Within r²SCAN+rVV10, initially bare Si0.5Ge0.5(100), with buckled dimers (p(2×2)), after adsorbing 8.2 Br per nm² (surface unit cell of 1.23 nm²) (remark: a rebuilt layer, which a real surface needn't reach; one random arrangement of the alloy) is found to have a mean QTAIM (Bader) atomic charge of added Br bonded to 1 Si of -0.67 e and an average Br–Si bond length of added Br bonded to 1 Si of 2.211 angstrom.

Within r2SCAN meta-GGA, hcp Ru (11-24)[1-100] symmetric tilt grain boundary containing O (one segregated atom for every 0.65 nm² of boundary) (remark: not checked against measurements; the host has moments that may be an artifact) is found to have a bulk-to-free-surface segregation energy of an interstitial solute in Ru, solute left as cleaved (negative ⇒ segregation favoured) of -4.11 eV.

Within DFT (PBEsol), Mn_{i} in monoclinic Ga2O3 (lowest-energy state along the hop path) (remark: a rival form or path lies close; the supercell may bias an open shell's anisotropy; not checked against measurements) is found to have a lowest of the three principal elastic dipole components, charge +2, Fermi level pinned to the VBM (positive = lattice dilation) of 10.4 eV, an elastic dipole P_mid (intermediate eigenvalue, positive for outward expansion of the crystal), charge +2, EF = VBM of 17.9 eV and a maximum eigenvalue of the elastic dipole tensor Pij for q = +2 and EF = E_VBM (positive = expansive) of 24.4 eV.

Within rev-vdW-DF2//r²SCAN+rVV10, the reaction HfCp(NMe2)3 → C11H22HfN3* + H* (by C-H scission; HfCp(NMe2)3 = (cyclopentadienyl)tris(dimethylamido)hafnium) at a full inhibitor layer of CF3COOH (bound by CF3COOH → C2O2F3* + ½ H2; 6.1 per nm²) on bare Cu(111) surface (1.48 nm² surface unit cell) (remark: not checked against measurements; a higher saddle may lie on the way; a surface atom is drawn up, over an unknown barrier; an unconfirmed saddle; the inhibitors move aside, over an unknown barrier) is found to have an ETS relative to the separated reactants of 1.73 eV and a change in transition-state energy on inhibition, inhibited minus uninhibited, most favourable site on each surface of 2.07 eV.

wurtzite-structure ZnO with 8.33% of its cation sites occupied by Be (fully relaxed, single Zn44Be4O48 SQS) was studied in HSE06 hybrid DFT (remark: not checked against measurements), where its kt^2 equals 6.3 %.

the gas-phase reaction InH3 + HF → InH2F + H2 was studied in transition-state theory on ωB97M(2)//PBE0-D3(BJ) (remark: not checked against measurements; the barrier from the reactants' complex may be much higher), where its base-10 logarithm of the per-molecule reaction rate in s⁻¹ at 200 °C and p(co-reactant) = 100 Pa equals 2.2, its base-10 logarithm of the per-molecule reaction rate in s⁻¹ at 300 °C and p(co-reactant) = 100 Pa equals 2.5 and its base-10 logarithm of the per-molecule reaction rate in s⁻¹ at 400 °C and p(co-reactant) = 100 Pa equals 2.7.

the conversion of SiF3(NHSiH3) and NH3 to SiH3(NH2) and SiF3(NH2) in an aqueous medium (in pure water, 1 M undissociated molecules, continuum solvation only) was studied in ωB97M-V/SMD//B3LYP-D4 (remark: checked against only a few measurements), where its ΔG of reaction (25 °C) equals 0.7 kJ mol⁻¹ and its ΔE_rxn (electronic) equals 8.7 kJ mol⁻¹.

Within r²SCAN+rVV10//rev-vdW-DF2, CF3C(O)2CHC(CF3)O* dissociation into CHC(CF3)O* and CF3C(O)O* on Rh(111) (remark: not checked against measurements; the slab's lower magnetic state isn't used) is found to have a reaction energy at infinite separation of the adsorbed species of -0.92 eV.